[SnF$_{3}$(OH)$_{3}$]2- in aqueous media, singlet octahedral complex / ωB97M-V/SMD//B3LYP-D4 with no outer waters / Wiberg bond order from Sn to F 0.41 / lowest Wiberg bond order from Sn to hydroxide 0.54 / highest Wiberg bond order from Sn to hydroxide 0.56